We ran r2SCAN on an In atom (bonded to 6 O at 2.09 to 2.28 Å) in amorphous InGaZnO4 cooled from the melt at 3 K/ps (defect-free, quenched sample 7) (remark: such values missed their lab check, which had only other elements; a learned potential made the glass) and found that its C_Q(¹¹⁵In) is -169 MHz and its EFG asymmetry parameter η is 0.46.